Simulation summary

OFR2 run on BaAuAl2Ge [I4mm] finished: formation enthalpy = -0.61 eV per atom
SCAN+rVV10 run on trigonal SnHf2S4Se2 [P-3m1] finished: cell volume per atom = 23.6 Å^3/atom
r2SCAN+SOC run on orthorhombic Pd2Nb3Hf3 [Immm] finished: density of states within about 0.4 eV of the Fermi energy = 0.831 states/eV per atom
WC run on zinc-blende ZnSe, [110]–[001] shear strain: +1.8% finished: computed Eg (direct) = 1.082 eV [expt.: unstrained ZnSe (F-43m): band gap 2.67 eV (300 K, direct)]
r²SCAN run on hexagonal Co6GdLaB4 [P6/mmm] (remark: doubtful) finished: elastic-constant Debye temperature TD = 565.5 K
r2SCAN+D3(BJ) run on orthorhombic Sn2Ba3O7 [Cmmm], +1% (001) biaxial strain finished: computed band gap = 2.46 eV
HSE run on monoclinic Cd2Pb2S3Te [Pm] finished: computed band gap = 1.73 eV
GGA-PBEsol run on monoclinic PTeSe [C2/m] finished: computed band gap = 0.00 eV
PET-OMat-S (machine-learned potential) run on delafossite CuAlO2 [R-3m], +0.8% uniaxial strain along [11-20] finished: E_strained − E_unstrained = 0.495 meV/atom, σ (uniaxial, tension positive) = 1.944 GPa
DFT-LDA run on CaV2O6 [C2/m], -4.5% biaxial strain in the (001) plane, other dimensions held finished: computed band gap = 2.74 eV
r²SCAN run on orthorhombic GaAu3Sr2 [Pmm2] finished: formation enthalpy = -0.76 eV per atom
GGA-PBEsol run on hexagonal PtLa [P63/mmc] finished: formation enthalpy = -1.06 eV per atom [expt.: PtLa (Cmcm): formation enthalpy -199 kJ/mol (298 K, high temperature calorimetry)]
r²SCAN run on orthorhombic Hg3BeS2Se2 [Fmm2], +1% (001) biaxial strain finished: cell volume per atom = 24.2 Å^3/atom
HSE run on orthorhombic La3PS2 [Immm], lattice fixed to that of Y3PS2 finished: computed band gap = 0.00 eV
optB88-vdW run on monoclinic Sc2SrO4 [C2/m] (remark: doubtful: it includes the strain energy of another functional's geometry) finished: formation enthalpy = -3.50 eV per atom
CHGNet 0.3.0 (machine-learned potential) run on A15 SnV3, +0.5% (001) biaxial strain finished: E_strained − E_unstrained = 0.334 meV/atom, ⟨σ∥⟩ (tension positive) = 0.745 GPa
HSE run on tetragonal AgIrTi4 [P4/mmm], under 8 GPa pressure (remark: without LO-TO splitting) finished: highest Γ-point phonon frequency = 386 cm-1
HISS run on TiAl3 [Pm-3m], at 12 GPa finished: computed band gap = 0.00 eV [expt.: TiAl3 (phase not stated) at ambient pressure: band gap 0 eV (metallic, no gap)]
MGGAC run on orthorhombic Ga2Ru [Fddd], under 9 GPa pressure finished: computed Eg (direct) = 1.190 eV
PET-OMAD-S (machine-learned potential) run on tetragonal GaAlTe5 [I-4] finished: bulk modulus = 22 GPa
LDA (VWN) run on tetragonal Mn3Nb2V [P4/mmm], lattice fixed to that of TaNb2Mn3 finished: computed band gap = 0.00 eV
r2SCAN+D3(BJ) run on triclinic H2InIBr4 [P1] finished: effective mass of electrons = 0.70 mₑ
r2SCAN+D3(BJ) run on monoclinic AlCsTe2 [C2/c] finished: formation enthalpy = -1.00 eV per atom
rVV10 run on cubic ZnRh2Hf [Fm-3m] finished: formation enthalpy = -0.82 eV per atom